Computed values

## fluorinated wurtzite ZnO(10-10), with 11.9 F per nm², ligand transfer F* + CH3COCl → Cl* + CH3COF, which hands Cl to a top Zn atom (originally bonded to 4 F and 1 O), 1.34 nm² cell
ωB97M-V//r²SCAN+rVV10 results
remark: not checked against measurements; the surface is metastable, as it has a lower form
net reaction energy including product desorption, relative to the separated reactants: -0.76 eV
reaction energy to the adsorbed products, referenced to the separated reactants, excluding desorption: -1.16 eV
energy to desorb the gaseous product: 0.41 eV

## pristine TiC(100), ordered monolayer of the phosphonic acid C6H7O3P (R-PO(OH)2 → RPO3H* + ½ H2, R = phenyl), molecular coverage 4.29 nm⁻², 2 per periodic cell
rev-vdW-DF2 results
remark: not checked against measurements
per-molecule reaction energy ΔEr (from the uncoated surface and gaseous reactant, ΔEr < 0 favorable): -2.05 eV
reaction energy per unit area relative to the uncoated surface and gas-phase molecules (negative = favorable): -8.8 eV/nm²
work function of the surface without the monolayer: 4.69 eV

## the aqueous cleavage of the Zn-O bond of Zn(OH)(H2O)2-OZn(OH)(H2O)2 (a cluster model of an oxide of In, Ga, Zn or Sn, such as IGZO or ITO) by H2PO4⁻, 3 further explicit waters, etchant at 1 mol/L, a path on which the metal first binds the new group
PBE0-D3(BJ)/SMD//B3LYP-D4 results
remark: this method missed its lab check; includes the metal's uptake of water; the metal may hold too few waters; forms with a further bridge, which can be much lower, were left out
Gibbs free energy of the second intermediate (bond intact, new non-water ligand on the metal) relative to the separated reactants at 25 °C: -27.5 kJ mol⁻¹
G_rel of the 3rd TS (Zn-O bond-breaking step, T = 25 °C, zero at isolated reactants): -24.3 kJ mol⁻¹
Gibbs free energy of the product complex relative to the separated reactants at 25 °C: -35.4 kJ mol⁻¹

## TiN(111), with a full layer of NH in the places of the next N, reaction N-H* + AlMe3 → N-AlMe2* + CH4 (first ligand exchange), 0.93 nm² cell
transition-state theory on r²SCAN+rVV10 results
remark: this method missed its lab check on barriers
log10 of the reaction rate per free site in s⁻¹ from the gas at 1 Torr and 100 °C: 2.8
log10 of the reaction rate per free site in s⁻¹ from the gas at 1 Torr and 200 °C: 1.9
log10 of the reaction rate per free site in s⁻¹ from the gas at 1 Torr and 300 °C: 1.3
log10 of the reaction rate per free site in s⁻¹ from the gas at 1 Torr and 400 °C: 0.8
log10(k/s⁻¹) from the adsorbed state at 100 °C: 4.4
log10(k/s⁻¹) from the adsorbed state at 200 °C: 6.1

## As vacancy near the interface of Al₂O₃ on As-terminated GaAs(001), 9.4 Å into the GaAs from interface 1, the upper As-terminated (001) face of GaAs against Al2O3, at a site bonded to 4 Ga
HSE06 results
remark: one site in one model; a metastable level; this method missed its lab check
vertical trap level above EV of GaAs, charge state +3 → +2: 0.49 eV
Franck-Condon relaxation energy in charge state +2 after the vertical transition from +3: 0.36 eV
vertical trap level above EV of GaAs, charge state +2 → +3: -0.31 eV
Franck-Condon relaxation energy in charge state +3 after the vertical transition from +2: 0.43 eV
total mass-weighted displacement, +3/+2: 5.1 amu^½ Å

## CH₃CH₂I* → CH₂CH₂I* + H* on Cp-precovered Ru(0001) (1.9 Cp/nm²), periodic surface cell of 1.59 square nanometres
r²SCAN+rVV10//rev-vdW-DF2 results
remark: the same calculation in rev-vdW-DF2 missed its lab check on clean surfaces' barriers; the saddle is mainly another motion than the bond's breaking; a reactant or product has no intact minimum; further bonds break past the saddle
activation energy from the adsorbed reactant: 0.16 eV

## 4H-silicon carbide in P6₃mc, hexagonal, complex of substitutional Sc on the Si site and substitutional Ti on the Si site, 4H polytype, charge 0, spin 1/2, on the quasi-cubic site of Si and the quasi-cubic site of Si, about C1 symmetry, nucleus: Si with 4 C at 1.87 to 1.88 Å, 1.87 Å from the atom with the most spin
PBEsol on HSE06 geometries results
net spin within the atom's Voronoi cell: 0.006 electrons

## pristine Al(111), ordered monolayer of the phosphonic acid C6H7O3P (R-PO(OH)2 → RPO3* + H2, R = phenyl), molecular coverage 3.63 nm⁻², 1 per periodic cell
r²SCAN+rVV10 on rev-vdW-DF2 geometries results
remark: this kind of calculation missed its lab check; such changes were mostly too negative; a thicker slab binds a little more weakly
work function difference (coated minus uncoated): -1.32 eV

## dissociation of adsorbed Ni(CH₂CHCH₂)₂ into adsorbed Ni(CH₂CHCH₂) and CH₂CHCH₂ on mixed Al/Ni-terminated NiAl(110) precovered with 12.8 aluminum atoms per nm², periodic surface cell of 0.94 square nanometres
optB88-vdW//rev-vdW-DF2 results
remark: the same calculation in rev-vdW-DF2 missed its lab check on clean surfaces' barriers; the surface itself rearranges; the top lies below the separated reactants or products
activation energy from the adsorbed reactant: -0.02 eV
TS energy vs. gas-phase reactant: -2.12 eV

## Co replacing Si at a (101) twin boundary in NiSi (MnP-type), solute coverage 0.99 atoms/nm²
r2SCAN results
remark: not checked against measurements; a lower structure may exist
segregation energy at the most favorable site relative to the corresponding bulk NiSi site, negative if segregating: -0.07 eV

## AlI₃ on Al-terminated Al₃Ti(110) with 17.9 Ti atoms per nm² preadsorbed, periodic surface cell of 1.4 square nanometres
rev-vdW-DF2 results
remark: the surface itself rearranges; the program warned about an electronic state; an adsorbate has partly split; it may split as it lands
shortest adsorbate-to-substrate I–Ti bond distance: 2.78 Å
length of the longest Al-I bond within the adsorbed species: 3.08 Å

## RuTi in Pm-3m, cubic, decohesion between adjacent (100) planes, cleaved between atomic layers 1.53 Å apart, one surface Ti-terminated and the other Ru-terminated
r2SCAN results
remark: r2SCAN probably overstates the clean faces' magnetism
unrelaxed E_sep (opening δ = 1.4 Å): 4.633 J/m2
unrelaxed E_sep (opening δ = 1.9 Å): 5.589 J/m2
unrelaxed E_sep (opening δ = 2.6 Å): 6.335 J/m2
unrelaxed E_sep (opening δ = 3.6 Å): 6.779 J/m2
energy per unit area to pull the two halves far apart without relaxation: 6.971 J/m2

## the reaction Rh(C2H4)2(acac)* → Rh(CH3C(O)CHC(CH2)O)(C2H4)2* + H* on Rh(211) precovered with 5.6 Al per nm², 1.78 nm² cell, acac: acetylacetonate
rev-vdW-DF2 results
remark: this method missed its lab check on clean surfaces' barriers; it binds differently on the clean surface
change in apparent activation energy relative to the clean surface, both measured from the gas phase: 0.08 eV

## gas-phase dissociation LaCl3(thf)⁻ → LaCl2(thf)⁻ (as loosely held pieces) + Cl, thf: tetrahydrofuran
ωB97M-V//ωB97X-D3(BJ) results
remark: not checked against measurements
fragmentation energy at 0 K: 5.72 eV

## ordered AlSb₀.₇₅As₀.₂₅ in P-43m, cubic, Ta at an interstitial site, ordered alloy, at the chemical-potential limit that minimizes the defect formation energy, μ_Ta = -0.44 eV referenced to the element
r²SCAN+rVV10 with HSE06 band edges results
remark: a lower state may be missing; not checked against measurements
formation energy E_f of the defect with charge +2 for a Fermi level at the top of the valence band: 1.75 eV
formation energy E_f of the defect with charge +1 for a Fermi level at the top of the valence band: 2.57 eV
formation energy E_f of the defect with charge 0 for a Fermi level at the top of the valence band: 3.77 eV
formation energy E_f of the defect with charge -1 for a Fermi level at the top of the valence band: 5.33 eV
defect formation energy at mid-gap: 3.17 eV

## the reaction CH3CHCH* → CH3CCH* + H* on Al-terminated D023-ZrAl3(110)
rev-vdW-DF2 results
remark: this method missed its lab check
activation energy from the adsorbed reactant: 0.95 eV

## Sn at the Ir(111)/TiN(111) coincidence interface with N-terminated TiN, 1 solute per 1.02 nm², 16:13 surface unit cell match, twist angle 13.9°, TiN strain 0.8% and 0.8%
r2SCAN results
remark: this method missed its lab check; an idealized interface, with no sites tried inside the TiN
Rice-Wang change in work of separation per solute atom, solute on the TiN fracture surface (negative if embrittling): -0.69 eV
areal change in work of separation caused by the solute (negative if embrittling), solute on the TiN fracture surface: -0.11 J/m2

## β-Ga2O3 in C2/m, Be on Ga's site next to interstitial H, charge 0, on the Ga site with 4 O at 1.84 to 1.87 Å, atom: O with 1 H at 0.97 Å, 1 Be at 1.94 Å and 2 Ga at 2.08 Å, 1.0 Å from the defect
HSE06 ΔSCF on r²SCAN geometries results
remark: such values missed their lab check
ΔEB(O 1s) relative to the same site in the perfect lattice: 1.66 eV
O 1s core-level binding energy shift relative to the average over O sites in the perfect crystal: 1.43 eV

## wurtzite gallium nitride, complex of substitutional As on the N site and substitutional Fe on the Ga site, q = 0, S = 5/2, approximately C_3v symmetry
r²SCAN on HSE06 geometries results
total spin population on the As atoms: 0.19 electrons
total spin population on the Fe atoms: 3.85 electrons
total spin population on the Ga atoms: 0.18 electrons
total spin population on the N atoms: 0.77 electrons

## clean, distorted cubic TaN(100) surface, C atom (bonded to 3 H and C) of intact adsorbed EtCOOH, surface concentration Γ = 0.65 nm⁻²
r²SCAN+rVV10 results
remark: the thin slab distorts; the surface is metastable, as it has a lower form; at best metastable, as a reacted form is lower
min. C-H bond distance: 1.09 Å
max. C-H bond distance: 1.10 Å
bond distance R(C–C): 1.52 Å
height above the topmost non-hydrogen atom of the adsorbate-free surface: 2.7 Å

## monoclinic HfO2 in P21/c, C on O's site next to Zr on Hf's site, charge +1, spin 1/2, on the O site with 3 Hf at a mean 2.08 Å, about C1 symmetry, nucleus: Hf with 7 O at 2.04 to 2.24 Å, 3.14 Å from the atom with the most spin
DD-PBE0 on HSE06 geometries results
remark: the isotropic part lacks core polarization
isotropic hyperfine coupling constant of ¹⁷⁷Hf: 27.9 MHz
¹⁷⁷Hf dipolar HFC A_dip (A∥ = A_iso + 2A_dip): 1.90 MHz

## β-ZrF₄(100) slab, ligand transfer F* + SiBr4 → Br* + SiFBr3, which hands Br to a top Zr atom (originally bonded to 6 F), in-plane supercell area: 1.54 nm2
RPBE//r²SCAN+rVV10 results
remark: not checked against measurements
ΔE_ads before reaction (negative if bound): 0.70 eV
reaction energy to the adsorbed products, referenced to the separated reactants, excluding desorption: 0.72 eV
reaction energy ΔE = E(separated products) − E(separated reactants), lowest-energy surface structure found: -0.04 eV

## pristine W(110), C atom (bonded to 3 H and Ga, and to W of the surface; one of 2 alike) of intact adsorbed GaMe3, surface concentration Γ = 0.88 nm⁻²
PBEsol ΔSCF on r²SCAN+rVV10 geometries results
remark: not checked against measurements; at best metastable, as a reacted form is lower
ΔBE(C 1s) vs. C bonded to 3 H and Ga in GaMe3(g) (adsorbate-free surface work function added): -1.25 eV

## rhenium in P6₃/mmc, hexagonal, Au impurity
r2SCAN results
remark: this method missed its lab check on differences between solutes
equilibrium activation enthalpy of vacancy-assisted diffusion, with its most stable site as the zero of energy: 4.91 eV